DFT results

According to PBEsol on HSE06 geometries, a Li dopant on a Ga site adjacent to a Zn dopant on a Ga site in GaN (charge -1, spin 1, about Cs symmetry, nucleus: Zn with 4 N at 2.00 to 2.03 Å, part of the defect, 3.29 Å from the atom with the most spin) has a CQ(⁶⁷Zn) of 14.3 MHz and a Voronoi spin population of the atom of 0.040 electrons.